Computed values

formula  space group  case  method  remark  substitution energy [eV]
PdSi3P4  I-42m  Si-site Ga (Ga_Si) (site 1 of 2), site fraction 1/12  GGA-PBEsol  -  -0.10
ZrSe2  P4/nmm  Se-site Sb (Sb_Se) (8-fold site), site fraction 1/16  GGA-PBEsol  doubtful: it relaxed to a cell whose proportions differ from the given one's by over 8%  1.60
fergusonite LuNbO4  C2/c  Ag substituting for Nb, 1 in 4  GGA-PBEsol  -  12.21
CsCl-type HgCa  -  Hg-site Ga (Ga_Hg), site fraction 1/16  SevenNet-0 (machine-learned potential)  -  0.20